First-principles data

triclinic LaB2O4Br in P-1, No. 2 was studied in DFT-HSE06, where its calculated direct gap Eg^dir equals 5.50 eV and its calculated band gap in the presence of spin-orbit coupling equals 5.42 eV.
triclinic Sr3Ca5Mn5Ti3O24 in P1, No. 1 was studied in DFT-HSE06, where its calculated direct gap Eg^dir equals 2.30 eV.
Within DFT-HSE06, orthorhombic LaAlS3 in Pna21, No. 33 is found to have a calculated direct gap Eg^dir of 3.49 eV and a calculated band gap in the presence of spin-orbit coupling of 3.42 eV.
In experiments on Ag2ZnSiS4 (Pc), the optical gap is 3.28 eV and the band gap is 3.28 eV (monoclinic, direct). Ag2ZnSiS4 in Pc was studied in GW (G0W0@r²SCAN), where its calculated direct gap Eg^dir equals 3.20 eV, its renormalisation factor Z at the valence-band maximum equals 0.77, its CBM quasiparticle weight Z equals 0.81, its calculated band gap in the presence of spin-orbit coupling equals 3.09 eV and its calculated direct gap Eg,dir with spin-orbit coupling included equals 3.19 eV.
Tl2MoF6 in P-3m1 was studied in DFT-HSE06, where its calculated direct gap Eg^dir equals 2.22 eV.
Within DFT-HSE06, monoclinic C16H13N3S2 in P21, No. 4 is found to have a calculated direct gap Eg^dir of 3.96 eV and a calculated band gap in the presence of spin-orbit coupling of 3.96 eV.
Within r²SCAN+rVV10, monoclinic KTlGeS3 in C2/m, No. 12 is found to have a calculated direct gap Eg^dir of 2.31 eV and a calculated band gap in the presence of spin-orbit coupling of 1.91 eV.
Within DFT-r2SCAN, Li3CaP2 in Immm is found to have a calculated direct gap Eg^dir of 1.41 eV.